Within r2SCAN on r2SCAN+rVV10 geometries, an unsupported (001) nanosheet comprising 5 cationic layers of orthorhombic Pca21-HfO2 (polar axis c, bare, faces named by its polarization as cut) (remark: not checked against measurements; the film left that phase as it relaxed, and what it became depends on the search) is found to have a surface excess energy per unit area relative to the parent crystal, averaged over both sides of 1.705 J m⁻², an E − E(bulk monoclinic P21/c) of 619.3 meV per cation and a vacuum-level shift on going from the negatively to the positively polarised face of -0.02 eV.

Within RPA@PBEsol//r2SCAN+rVV10, the reaction HF(g) → HF(surface, split or whole) on α-quartz SiO2(0001) with 9.7 geminal silanols per nm², after adsorbing 4.2 HF per nm² (1.44 nm² cell) (remark: not checked against measurements; a rebuilt layer, which a real surface needn't reach) is found to have a cumulative average reaction energy up to this coverage, starting from zero of -0.64 eV.

The B-vacancy pair (B_Si–v_N) in beta-silicon nitride (charge 0, Cs symmetry) was studied in RPBE at r2SCAN's lattice, where its average distance between the defect B atom and 3 neighboring N atoms equals 1.488 Å.

Within HSE06 on r2SCAN geometries, an O atom (bonded to 2 Ga and 1 Zn at 1.82 to 1.90 Å) in amorphous 1:4:1 indium-gallium-zinc oxide (defect-free, quenched sample 2) (remark: such values missed their lab check; a learned potential made the glass) is found to have a ¹⁷O C_Q of 5.18 MHz.

A Ga atom (bonded to 4 O; 2.59 Å from the defect) at interstitial H (charge -1; as H on metal; nearest metals In at 1.9 Å, In at 2.2 Å, Ga at 2.6 Å, Ga at 2.6 Å and Zn at 2.8 Å) in InGaZnO4 in the amorphous state was studied in r²SCAN (remark: not checked against measurements; a learned potential made the glass; usually not the lowest form at this charge; without the cell's charged background, about 0.2 eV higher per unit of positive charge; with the core hole its sign may differ), where its Ga 1s BE shift (initial state only) vs. mean Ga BE of the defect-free film equals 0.33 eV and its Ga 1s BE shift (initial state only, same atom, defective minus pristine) equals -0.06 eV.

Within PBEsol ΔSCF on r2SCAN+rVV10 geometries, a surface Ir atom (bonded to 9 Ir, and to Si of the adsorbate; 0.1 Å above the adsorbate-free surface's top heavy atom; one of 3 alike) beside reacted SiCl2 (split into ClSi (on Ir) and Cl (on Ir)) on clean Ir(111) (coverage 0.98 per nm²) (remark: its lab check passed, but had no case like this; other products may be lower) is found to have an Ir 4f7/2 BE (vs. EF, one-point calibration to experiment) of 60.39 eV and a binding energy offset of the iridium 4f7/2 photoemission peak from the substrate's own peak of -0.41 eV.

Within r²SCAN, an O atom (bonded to 1 In, 1 Ga and 2 Zn; 3.80 Å from the defect) at interstitial H (charge +1; as a hydroxyl; nearest metals Zn at 2.3 Å, Zn at 2.6 Å, Zn at 2.7 Å, In at 2.8 Å and In at 2.8 Å) in amorphous 4:2:3 indium-gallium-zinc oxide (remark: such values missed their lab check; a learned potential made the glass) is found to have a ¹⁷O C_Q of -1.68 MHz and an EFG asymmetry parameter η of 0.63.

Within r2SCAN+rVV10, a top Zr atom (originally bonded to already come out onto the surface, 6.4 Å from its site, and has 6 F) carrying 3 C2H5 (the surface has 3 F fewer) on fluorinated m-ZrO2(-111) with 18.0 F/nm² (in a rebuilt form of the surface, 1.33 nm² cell) (remark: includes a rearrangement of the surface; the surface has many rebuilt forms, and lower ones may exist; the surface is metastable, as it has a lower form) is found to have a net Bader charge on the Zr atom of 2.29 e, a Σq_Bader over the ligands of -1.40 e, a Δz(Zr), outward positive of -0.33 Å, a shortest zirconium–surface bond length of 2.19 Å and a no. of Zr-surface bonds left of 2.

Within rev-vdW-DF2, cyclo[CH(O)CHCHCHCH] adsorbed on Mo(110) (remark: this method missed its lab check) is found to have a formation energy referenced to gas-phase H2O, CH4 and H2 of 3.32 eV.

The etch step *CuCl + *Cl → CuCl2(g) (the Cu is an adatom, and takes Cl from the terrace) on Cu(111) with 1.1 Cl per nm² on its terrace (0.88 nm² cell) was studied in transition-state theory on RPBE//r2SCAN+rVV10 (remark: not checked against measurements; a higher saddle may lie on the way; the products lie above the transition state; the saddle may be that of another motion), where its log10 of the rate constant of the barrier-crossing step at 25 °C, with k in s⁻¹ equals 9.3, its log10 of the rate constant of the barrier-crossing step at 250 °C, with k in s⁻¹ equals 10.7 and its log10 of the rate constant of the barrier-crossing step at 600 °C, with k in s⁻¹ equals 11.5.

Within HSE, interstitial O in MgO (space group Fm-3m) (in its lowest form at each charge) (remark: not checked against measurements) is found to have an isotropic elastic dipole in charge state -2 with the Fermi level at the VBM (positive for lattice expansion) of 30.0 eV.

a 2-atom Ag cluster on monolayer MoS2 (unreacted with the surface) was studied in GGA-PBEsol (remark: the same calculation in r2SCAN+rVV10 missed its lab check), where its energy of the heaped or upright form less the flat-lying form equals 0.07 eV.